DFT results

orthorhombic In₅NP₃As (Imm2, orthorhombic) by PBEsol => volume 23.6 Å³/atom
Zr3TiCo4Sb4 (P-43m) by r2SCAN => volume 18.2 Å³/atom
monoclinic ZrSSe (C2/m, monoclinic) by LDA => volume 22.4 Å³/atom
triclinic AlInGa₄P₃As₃ (P1, triclinic) by PET-OMat-S (machine-learned potential) => volume 23.1 Å³/atom
monoclinic Ge₂CSi₃N₈ (Pm, monoclinic) by SevenNet-l3i5 (machine-learned potential) => volume 10.6 Å³/atom
trigonal AlGaI₆O₁₈ (P3, trigonal) by PBEsol => volume 14.0 Å³/atom
CdHgZn2S4 (P3m1) by PBE => volume 23.2 Å³/atom
tetragonal PbBaTi₂O₆ (P4/mmm, tetragonal) by PBEsol => volume 12.3 Å³/atom